formula & system & method & remark & result \\
\hline
single O2 molecule in an interstitial position in amorphous 2:1 In-Ga oxide & at a site beside a void where it rests at charge 0 as a triplet O2 molecule, with O bonded to Ga at 2.33 Å, and O bonded to In at 2.41 Å & r2SCAN & a learned potential made the glass; not checked against measurements, and a related check on crystals missed; one site in one model & (−/0) acceptor level below the conduction band 0.89 eV \\
N on O's site in amorphous In2O3 & at an O site originally bonded to In at 2.09 Å, In at 2.14 Å, In at 2.17 Å & HISS & a learned potential made the glass; not checked against measurements, and a related check on crystals missed; a single hole may be bound too weakly; one site in one model & (0/+) donor level below the conduction band 0.38 eV; (−/0) acceptor level below the conduction band 0.10 eV; (0/+) donor level above the valence band 2.50 eV; (−/0) acceptor level above the valence band 2.79 eV \\